Calculated properties

Calculations on potassium tetrafluoroberyllate (K2BeF4) in Pnma, #62 with DFT-r2SCAN yield a total magnetic moment per atom of 0.00 μB/atom.